Crystal; Space group; Theory; Result
In2AlAs3; Cmc21; DFT-r2SCAN; electronic permittivity by r2SCAN 10.17
BiSb₇Te₁₂; #12; r2SCAN+rVV10; "shear modulus 20 GPa; Young's modulus 49 GPa"